{"compound": "SiICH3 on a ScSi(010) surface terminated by both Sc and Si atoms (indexed with c < a < b)", "method": "rev-vdW-DF2", "remark": "some starts fell apart, so it may be short-lived", "shortest bond from adsorbate C to surface Sc [Å]": 2.55, "shortest bond from adsorbate H to surface Sc [Å]": 2.26, "shortest bond from adsorbate I to surface Sc [Å]": 2.92, "longest C-H bond length within the adsorbate [Å]": 1.12, "C-Si bond length within the adsorbate [Å]": 1.95, "Si-I bond length within the adsorbate [Å]": 2.72}